r2SCAN + SOC predicts that CuCo$_4$GaS$_8$ [F$\bar{4}$3m] has a spin-orbit-induced spin splitting in the valence band of 3 meV and a conduction-electron spin splitting of 11 meV.

r2SCAN meta-GGA predicts that Ca$_2$ScHfAs$_4$ [P2/m] has an avg. Bader charge (Ca) of 1.42 e, an avg. Bader charge (Sc) of 1.68 e, an avg. Bader charge (Hf) of 1.88 e and an avg. Bader charge (As) of -1.60 e.

r2SCAN+U predicts that EuTl$_2$ [P6$_3$/mmc] has a ⟨μ$_{spin}$(Eu)⟩ including induced moments of 7.08 μB.

r2SCAN shifted to the HSE06 gap predicts that Mg2MoO4(SeO3) [P21] has an index of refraction at 589 nm for light polarized 44° from the c-axis of 1.86, a refractive index at 589 nm for light polarized along b of 1.89 and a RI at 589 nm (vibration direction 36° from a) of 1.90.

r2SCAN+U+rVV10 predicts that Na$_2$Fe$_2$Br$_7$ [P1] has a minimum Fe–Br interatomic distance of 2.33 Å and a minimum Na–Br interatomic distance of 2.84 Å.

r2SCAN meta-GGA gives La$_8$Rh$_5$Ag [I$\bar{4}$] a ΔE$_f$ of -0.66 eV atom⁻¹.

r2SCAN+U predicts that Cs$_2$NpV$_3$F$_{12}$ [R$\bar{3}$m] has a computed band gap E$_g$ of the nonmetallic spin channel of 7.73 eV.

HSE06 hybrid DFT gives Na$_3$CeSc$_3$Se$_8$ [R$\bar{3}$m] a computed E$_g$ (direct) of 2.00 eV, a computed band gap in the presence of spin-orbit coupling of 1.73 eV and a computed spin-orbit-corrected direct band-gap energy of 1.84 eV.